Ba2Au4InSn3 in P-4m2 by r²SCAN => states at the Fermi level 0.43 per eV per atom
hexagonal NiPdP in P-62m, #189 by r²SCAN => states at the Fermi level 0.62 per eV per atom
Cs2AgI in Cmcm by r2SCAN+rVV10 => states at the Fermi level 0.11 per eV per atom
cubic Ca4Pt7Ge6 in Im-3m, #229 by r²SCAN => states at the Fermi level 0.40 per eV per atom